Calculated properties

formula & symmetry & case & functional & remark & result \\
\hline
wurtzite InN & P63mc & H on N's site, charge +2 & PBEsol & - & separation between the hydrogen atom and each of its 3 nearest indium atoms 2.26 Å; distance between H and its 4th closest In neighbour 2.64 Å \\
cubic indium monophosphide & F-43m & H interstitial, in the q = -1 charge state & HSE06 & rough, as it relaxed to another structure than r2SCAN's; that move may be an artifact of one k-point & nearest-neighbor H–In distance 2.00 Å; hydrogen–indium separation for the 2nd to 3rd closest neighbouring indium atoms 2.49 Å; distance between H and its 4th closest In neighbour 2.53 Å; separation between the hydrogen atom and each of its 2 nearest phosphorus atoms 3.00 Å; H–P distance (3rd nearest P atom) 3.02 Å; distance between H and its 4th closest P neighbour 3.07 Å \\